{"formula": "Zr2Rh", "sg": "I4/mmm", "xc": "r2SCAN", "absorption of a small sphere in water (400 to 700 nm) [μm²/μm³]": 13, "absorption of a small sphere in water (700 to 1350 nm) [μm²/μm³]": 4.5}
{"formula": "Pb2OsO6", "sg": "P2_1/c", "xc": "r2SCAN", "absorption of a small sphere in water (400 to 700 nm) [μm²/μm³]": 23, "absorption of a small sphere in water (700 to 1350 nm) [μm²/μm³]": 8.2}
{"formula": "Ca3ScPd4", "sg": "P4/mmm", "xc": "r2SCAN", "absorption of a small sphere in water (400 to 700 nm) [μm²/μm³]": 39, "absorption of a small sphere in water (700 to 1350 nm) [μm²/μm³]": 4.0}
{"formula": "Ti4IrIn", "sg": "C2/m", "xc": "r2SCAN", "absorption of a small sphere in water (400 to 700 nm) [μm²/μm³]": 13, "absorption of a small sphere in water (700 to 1350 nm) [μm²/μm³]": 3.7}
{"formula": "CaAu2ZnGa2", "sg": "P-3m1", "xc": "r2SCAN", "absorption of a small sphere in water (400 to 700 nm) [μm²/μm³]": 15, "absorption of a small sphere in water (700 to 1350 nm) [μm²/μm³]": 3.4}
{"formula": "Ca2ZnSn3", "sg": "P6_3/mmc", "xc": "r2SCAN", "absorption of a small sphere in water (400 to 700 nm) [μm²/μm³]": 9.4, "absorption of a small sphere in water (700 to 1350 nm) [μm²/μm³]": 1.7}
{"formula": "Zr2PdCu3In2", "sg": "P-4m2", "xc": "r2SCAN", "absorption of a small sphere in water (400 to 700 nm) [μm²/μm³]": 14, "absorption of a small sphere in water (700 to 1350 nm) [μm²/μm³]": 6.3}
{"formula": "Y2AgSn", "sg": "Amm2", "xc": "r2SCAN", "absorption of a small sphere in water (400 to 700 nm) [μm²/μm³]": 23, "absorption of a small sphere in water (700 to 1350 nm) [μm²/μm³]": 6.7}
{"formula": "Ba2LaF8", "sg": "Immm", "xc": "r2SCAN", "absorption of a small sphere in water (400 to 700 nm) [μm²/μm³]": 1.9, "absorption of a small sphere in water (700 to 1350 nm) [μm²/μm³]": 7.8}
{"formula": "NbNiCu", "sg": "Imm2", "xc": "r2SCAN", "absorption of a small sphere in water (400 to 700 nm) [μm²/μm³]": 11, "absorption of a small sphere in water (700 to 1350 nm) [μm²/μm³]": 4.2}
{"formula": "HfZrBi4", "sg": "I422", "xc": "r2SCAN+rVV10", "absorption of a small sphere in water (400 to 700 nm) [μm²/μm³]": 9.4, "absorption of a small sphere in water (700 to 1350 nm) [μm²/μm³]": 3.3}
{"formula": "Ti2Pd5Cu", "sg": "I4/mmm", "xc": "r2SCAN", "absorption of a small sphere in water (400 to 700 nm) [μm²/μm³]": 9.3, "absorption of a small sphere in water (700 to 1350 nm) [μm²/μm³]": 2.2}
{"formula": "Cs3Pb4F12", "sg": "Im-3m", "xc": "r2SCAN", "absorption of a small sphere in water (400 to 700 nm) [μm²/μm³]": 0.39, "absorption of a small sphere in water (700 to 1350 nm) [μm²/μm³]": 3.1}
{"formula": "Y5Pd4Cu", "sg": "P4/mmm", "xc": "r2SCAN", "absorption of a small sphere in water (400 to 700 nm) [μm²/μm³]": 33, "absorption of a small sphere in water (700 to 1350 nm) [μm²/μm³]": 7.7}
{"formula": "Mg3Rh2ZnIn3", "sg": "P-62m", "xc": "r2SCAN", "absorption of a small sphere in water (400 to 700 nm) [μm²/μm³]": 16, "absorption of a small sphere in water (700 to 1350 nm) [μm²/μm³]": 3.8}
{"formula": "PdCu7", "sg": "Fm-3m", "xc": "r2SCAN", "absorption of a small sphere in water (400 to 700 nm) [μm²/μm³]": 23, "absorption of a small sphere in water (700 to 1350 nm) [μm²/μm³]": 3.3}